When an orthorhombic (Pca2_1) Hf0.5Zr0.5O2(111) ferroelectric capacitor with Ru(0001) electrodes at zero bias (6 cation planes thick, ordered alloy, hcp Ru strained to fit the film, abrupt single-domain model, polarization counted from cubic fluorite, with 1/4 O removed for each outermost cation at its top interface) is calculated with LDA on r2SCAN+rVV10 geometries (remark: not checked against measurements), the average electron barrier of the two contacts, poled up minus poled down is -0.01 eV and the energy difference between the two polarisation directions (upward minus downward) is 0.11 J/m^2.
When gaseous RuOF3 (name: trifluorooxoruthenium) is calculated with ωB97M-V//ωB97X-D3(BJ), the energy of the optimised cation relative to the vertically ionised molecule is -0.38 eV.
We ran DFT-r2SCAN on an O atom (neighbours Zn at 1.97 Å (which has 3 O), Zn at 1.97 Å (4 O), Zn at 1.98 Å (4 O), In at 2.13 Å (5 O); 3.66 Å from the defect) at an O vacancy holding one H (charge +1; as H on metal; the missing O was bonded to 1 In and 3 Zn; nearest metals Zn at 1.9 Å, Zn at 2.0 Å, In at 2.4 Å, Zn at 2.8 Å and Zn at 3.1 Å) in amorphous In-Zn oxide (In:Zn = 1:5) (remark: such values missed their lab check; a learned potential made the glass) and found that its ¹⁷O quadrupolar coupling constant C_Q is -2.96 MHz and its EFG asymmetry parameter η is 0.43.
When bis(ethylcyclopentadienyl)ruthenium adsorbed on a full inhibitor layer of trimethoxy(propyl)silane (bound by Si(nPr)(OMe)3 + H* → SiC5H13O2* + CH4O; 1.6 per nm²), less one molecule per cell, on amorphous Ta2O5 with 4.7 OH/nm² (1.27 nm² cell) is calculated with transition-state theory on ωB97M-V//r2SCAN+rVV10 (remark: not checked against measurements; one patch of a glass that a learned potential made; the slab has a lower form; with estimated vibrations), the Arrhenius E_des for intact molecular desorption at 250 °C is 1.09 eV, the log10 of the molecular desorption rate constant in s⁻¹ at 150 °C is 5.2, the log10 of the molecular desorption rate constant in s⁻¹ at 250 °C is 7.7 and the log10 of the molecular desorption rate constant in s⁻¹ at 350 °C is 9.4.